First-principles data

formula	system	theory	remark	Bader charge of the attacked In [e]	Bader charge of the leaving O [e]
amorphous phase of InGaZnO₄	reaction In-O + HBr → In-Br + H-O of one molecule with one In-O bond, one 2.08 Å bond picked as representative, attacked In with 6 O and leaving O with 2 Ga + 2 In at 104°/122°/131° to the bond, unexposed site	r2SCAN+rVV10	a learned potential made the glass	1.97	-1.29